First-principles data

Q: What does optB88-vdW//rev-vdW-DF2 give for the reaction Ir(cod)(Cp)* → Ir(cyclo[CCHCHCHCH])(cod)* + H* on Ir(111) precovered with 7.4 O per nm² (1.61 nm² cell, cod: 1,5-cyclooctadiene) (remark: the same calculation in rev-vdW-DF2 missed its lab check on clean surfaces' barriers; the barrier may be too high, as the path starts above the reactants' lowest state)?
A: The reaction barrier measured from the adsorbed reactant is 0.94 eV and the change in transition-state energy from the clean surface, with both energies relative to the gas is 0.54 eV.

Q: What does hybrid DFT (HSE06) give for substitutional Ag in diamond (C) (charge 0, spin 3/2, about Td symmetry, nucleus: C with 4 C at 1.54 to 1.56 Å, 2.96 Å from the atom with the most spin, mean of 12 alike)?
A: The principal ¹³C hyperfine coupling constant of smallest magnitude is 2.84 MHz, the principal ¹³C hyperfine coupling constant of intermediate magnitude is 3.98 MHz, the principal ¹³C hyperfine coupling constant of largest magnitude is 4.17 MHz and the part of the ¹³C hyperfine constant a_iso due to core-electron spin polarization is -0.68 MHz.

Task: estimate the DD-r2SCAN result for the Cu–vacancy complex (Cu_Zn–Va_O) in ZnO (μ_tot(q = +1) = 0 μB, μ_tot(q = 0) = 1 μB) (remark: a lower electronic state was found; one charge is never the lowest (negative U); one vibration describes it poorly; from an extrapolated curve; such barriers missed their lab check, and real ones can be far lower).
Answer: classical electron-capture energy barrier from the crossing of the configuration-coordinate curves, initial charge +1 0.11 eV, non-radiative electron-capture barrier by Marcus theory, starting from charge state +1 0.17 eV and Marcus-theory energy barrier to hole capture, initial charge 0 0.04 eV

Task: estimate the PBEsol on HSE06 geometries result for S on N's site next to a vacancy of Ga in wurtzite GaN [P63mc] (charge +1, spin 3/2, about C3v symmetry, nucleus: Ga with 4 N at 1.93 to 1.94 Å, 1.93 Å from the atom with the most spin, mean of 6 alike) (remark: the ground state is unsure).
Answer: nuclear quadrupole coupling constant (NQCC) of gallium-69 8.58 MHz and Voronoi spin population of the atom -0.002 electrons